Mg2ZrPbO6 in R3, on the lattice of Mg2ZrSnO6
functional: HSE06
computed lowest direct band-gap energy E_dir: 4.281 eV